First-principles data

At the r2SCAN+U level, Mg₃₁NiO₃₂ (Pm3̄m) shows a heat capacity per unit mass at constant volume and 298 K of 0.886 J g⁻¹ K⁻¹.
According to r2SCAN, Mg₂Ti₃O₈ (C2/m) has a heat capacity per unit mass at constant volume and 298 K of 0.747 J g⁻¹ K⁻¹.
According to r2SCAN+U, pseudobrookite Fe₂TiO₅ has a heat capacity per unit mass at constant volume and 298 K of 0.630 J g⁻¹ K⁻¹.
At the r2SCAN+rVV10 level, Ca₅Bi₃F (I4/mcm) shows a heat capacity per unit mass at constant volume and 298 K of 0.253 J g⁻¹ K⁻¹.
According to r2SCAN+rVV10, C6H6ClNO2 (P21/m) has a heat capacity per unit mass at constant volume and 298 K of 0.979 J g⁻¹ K⁻¹.
At the r2SCAN+rVV10 level, galena (PbS) shows a heat capacity per unit mass at constant volume and 298 K of 0.202 J g⁻¹ K⁻¹.
According to r2SCAN, Sr₂Ca(BO₃)₂ (C2/m) has a heat capacity per unit mass at constant volume and 298 K of 0.569 J g⁻¹ K⁻¹.
According to r2SCAN+U+rVV10, Tl₂Mn₃Cl₈ (C2/m) has a heat capacity per unit mass at constant volume and 298 K of 0.362 J g⁻¹ K⁻¹.
According to r2SCAN, Cr₂VS₄ (C2/m) has a heat capacity per unit mass at constant volume and 298 K of 0.540 J g⁻¹ K⁻¹.
According to r2SCAN, BaGa2SiO6 (C2/c) has a heat capacity per unit mass at constant volume and 298 K of 0.451 J g⁻¹ K⁻¹.
At the r2SCAN level, Mg2GaPN4 (Pmn21) shows a heat capacity per unit mass at constant volume and 298 K of 0.621 J g⁻¹ K⁻¹.
According to r2SCAN, CuZn2(PO4)2 (P-1) has a heat capacity per unit mass at constant volume and 298 K of 0.568 J g⁻¹ K⁻¹.
According to r2SCAN+U, MgW4O12 (P1) has a heat capacity per unit mass at constant volume and 298 K of 0.331 J g⁻¹ K⁻¹.
According to r2SCAN+U+rVV10, InCrF4 (C2/m) has a heat capacity per unit mass at constant volume and 298 K of 0.516 J g⁻¹ K⁻¹.
At the r2SCAN level, Bi2TiO5 (Cmc21) shows a heat capacity per unit mass at constant volume and 298 K of 0.295 J g⁻¹ K⁻¹.
At the r2SCAN+U level, GaMoF₆ (R3̄) shows a heat capacity per unit mass at constant volume and 298 K of 0.584 J g⁻¹ K⁻¹.